| Formula | Space group | Functional | Result |
|---|---|---|---|
| In$_{5}$P$_{2}$S$_{3}$Sb | Pmm2 | sX-LDA | median energy of the optical transitions 4.322 eV |
| As$_{2}$Ir$_{2}$SeTe | P2$_{1}$ | HSE | median energy of the optical transitions 4.785 eV; energy of mixing from IrAsTe and IrAsSe in the P213 structure 28.74 meV/atom |